DFT results

According to HSE06 (33% exact exchange in cubic BN) defect energies in mass action, BAs (dopant: Be, doping density: 10^19.2/cm³, growth: 900 °C at anion share 1) has a log10 of the hole concentration in cm⁻³ of 19.20, a solid solubility as log10(atoms/cm³) of 18.97 and a chemical-potential supersaturation of 0.108 eV.

According to VASP (PBE) and PyCCE, VV⁰ in 3C-SiC (0.5% ¹³C, 1.5% ²⁹Si) at strain ε = (−2%, −2%, 0%) has an isotropic hyperfine coupling of ¹³C at C1 of 57.9 MHz, a nuclear-spin quantum memories per color center of 0.220, a T2* of 4.75 µs and a Hahn-echo coherence time T2 of 2.99 ms.

At the an optimally tuned hybrid with spin-orbit coupling level, Ir₂Se₄Zn (Fd3̄m) shows a calculated bandgap energy of 1.2 eV.

At the the study of a defect (r2SCAN+rVV10, against HSE06's band edges) level, interstitial H in LiSr2Cu3Se4 (Pmn21) shows a defect formation energy at mid-gap under the most favorable growth conditions of 1.85 eV and a formation energy of interstitial H⁺ with the Fermi level at the valence band maximum of 1.41 eV.